At the r²SCAN on HSE06 geometries level, the (Sc_Al–V_N) defect complex in wurtzite AlN (P6_3mc, no. 186) (charge 0, spin 1/2, about Cs symmetry, nucleus: Al with 3 N at 1.89 to 1.92 Å, 2.99 Å from the atom with the most spin, mean of 2 alike) (remark: the isotropic part lacks core polarization) shows a ²⁷Al Fermi contact coupling A_iso of 210 MHz and a ²⁷Al anisotropic hyperfine constant b (A∥ = a + 2b) of 15.5 MHz. At the DFT-HSE06 level, the Ca_Al defect in α-Al2O3 (charge +2, spin 3/2, about C3 symmetry, nucleus: Al with 6 O at 1.80 to 2.13 Å, 2.13 Å from the atom with the most spin, mean of 3 alike) (remark: the ground state is unsure; the isotropic part lacks core polarization) shows a ²⁷Al Fermi contact coupling A_iso of -8.46 MHz and a ²⁷Al anisotropic hyperfine constant b (A∥ = a + 2b) of 0.24 MHz.